When an O atom (bonded to 3 In and 1 Zn; 3.31 Å from the defect) at an O vacancy holding one H (charge +1; as H on metal; the missing O was bonded to 1 In and 2 Ga; nearest metals Ga at 1.9 Å, Ga at 2.1 Å, In at 2.3 Å, Zn at 2.8 Å and Zn at 3.1 Å) in InGaZnO₄ in the amorphous phase is calculated with HSE06 on r²SCAN geometries (remark: such values missed their lab check; a learned potential made the glass; includes a lasting rearrangement of the glass), the ¹⁷O QCC (C_Q) is -2.41 MHz.

When lanthanum-doped tetragonal Hf₀.₅Zr₀.₅O₂ (space group P42/nmc) with La on 12.5% of its cation sites and compensating vacancies on 3.12% of its O sites (zero pressure, one Hf₁₄Zr₁₄La₄O₆₂ SQS) is calculated with r²SCAN+rVV10 (remark: the tetragonal cell is distorted, and is tetragonal only on average), the effective coordination number of O is 3.3 and the mean bond length at O sites is 2.162 Å.

We ran r²SCAN+rVV10 + harmonic transition-state theory on rescaled rev-vdW-DF2 geometries and vibrations on N diffusion into the Ru(101̄0) surface (1.4 N atoms per nm², from the lowest-energy adsorption site to the lowest-energy subsurface site at depth ≤ 2.15 Å) and found that its decimal logarithm of the rate constant k in reciprocal seconds at 200 °C is -4.7, its decimal logarithm of the rate constant k in reciprocal seconds at 300 °C is -1.6 and its decimal logarithm of the rate constant k in reciprocal seconds at 400 °C is 0.6.

We ran LAK on r²SCAN geometries on an O atom (bonded to 3 Ga; 2.10 Å from the defect) at an O vacancy holding two H (charge +2; as one H on metal and a hydroxyl; the missing O was bonded to 3 Ga; nearest metals Ga at 1.6 Å, Ga at 2.0 Å, Ga at 2.7 Å, Ga at 3.4 Å and Ga at 3.4 Å) in a-GaZnO (Ga:Zn = 2:1) (remark: such values missed their lab check; a learned potential made the glass; includes a lasting rearrangement of the glass) and found that its ¹⁷O QCC (C_Q) is 5.43 MHz.

When Ti-doped stepped Mo(321) (one dopant atom on the Mo site 4.0 Å below the surface) is calculated with rev-vdW-DF2, the vertical offset of Ti above the highest atoms of the clean substrate is -4.01 Å, the off-site displacement of Ti is 0.01 Å, the r(Ti–nearest Mo) is 2.72 Å, the net charge on titanium (Bader partitioning) is 1.04 e and the Δr_max (host atoms) is 0.03 Å.

We ran ωB97M-V//ωB97X-D3(BJ) on the dissociation of gaseous BCl₂(NH₂)⁻ into BCl₂ and NH₂⁻ (remark: not checked against measurements; the ion is at best metastable; a dipole-bound anion wouldn't show in this basis) and found that its fragmentation energy at 0 K is 4.47 eV.

When the Cu (FCC) Sigma 13 (320) STGB with tilt axis [001] is calculated with r2SCAN (remark: this method missed its lab check), the grain boundary energy per unit area is 0.842 J m⁻² and the grain boundary excess volume per unit area is 0.22 Å.

When an In atom (with a share of the trapped electrons; neighbours O at 2.30, 2.31, 2.53 and 2.61 Å; nearest metal In at 2.99 Å; 3.05 Å from the defect) at interstitial H (charge -1; as a hydroxyl; nearest metals Ga at 2.4 Å, In at 2.4 Å, Zn at 2.5 Å, Zn at 2.7 Å and In at 3.1 Å) in a-In–Ga–Zn–O with cation ratio In:Ga:Zn = 2:2:1 is calculated with HSE06 ΔSCF on r²SCAN geometries (remark: not checked against measurements; a learned potential made the glass; metals trap two of the electrons, and in HSE06 such forms are almost never as stable as charge +1; includes a lasting rearrangement of the glass; without the cell's charged background, about 0.2 eV higher per unit of positive charge), the ΔE_B(In 3d) with respect to the pristine-film In average is -0.03 eV.